Computed values

tetragonal MnCo<sub>5</sub>Ga<sub>4</sub> (space group No. 123), (110)-oriented surface, 8.0 Å thick film
functional: HSE06
density of states within about 0.2 eV of the Fermi energy: 0.244 states/eV per atom
degree of spin polarisation around E<sub>F</sub>: 11.17 %
maximum spin magnetic moment on a single atom: 4.014 μ_B

tetragonal W<sub>3</sub>Cr<sub>2</sub> (space group No. 123)
functional: PET-OMat-S (machine-learned potential)
remark: without LO-TO splitting
highest phonon wavenumber at q = 0 (without LO–TO splitting): 317 cm^-1

baryte (BaSO<sub>4</sub>), (001)-oriented surface, 7.1 Å thick film
functional: HSE06
γ<sub>surf</sub>: 0.33 J m⁻²

rhombohedral Sc<sub>4</sub>PdCu<sub>2</sub>Ga (space group No. 166), neutral copper monovacancy, 32-atom host supercell, chemical potentials taken from the elemental phases
functional: PET-OMAD-S (machine-learned potential)
E<sub>f</sub>: 0.94 eV

tetragonal Y<sub>2</sub>CuZnAs<sub>2</sub>O<sub>2</sub> (space group No. 115), neutral copper antisite on the yttrium site, supercell size: 32 atoms
functional: PBEsol
density of states within about 0.4 eV of the Fermi energy: 0.324 states/eV per atom

tetragonal Tl<sub>2</sub>MnSnTe<sub>4</sub> (space group No. 121), neutral manganese monovacancy, supercell size: 32 atoms
functional: N12
remark: not the ground state
net spin magnetic moment per cell: 13 μ_B
maximum spin magnetic moment on a single atom: 3.961 μ_B

trigonal Cr<sub>2</sub>InCl<sub>6</sub> (space group No. 162), (11-20)-oriented surface, 12.4 Å thick film
functional: HISS
calculated electronic band gap: 1.93 eV

HfZrCoAs (space group P21/m)
functional: HISS
calculated electronic band gap: 0.00 eV